Simulation summary

r²SCAN+U+rVV10 gives monoclinic InCoKCl6 (C2) a theoretical band gap of 3.41 eV.
DFT-r2SCAN predicts that rhombohedral KCN (R3m) has an electron density of states mass of 1.7 m_e, an effective density of conduction states at 300 K of 5.8e+19 per cm³, a distance to the next conduction band of 0.00 eV, a hole mass of 3.3 m_e, a hole density of states mass of 5.3 m_e and an effective density of valence states at 300 K of 3.1e+20 per cm³.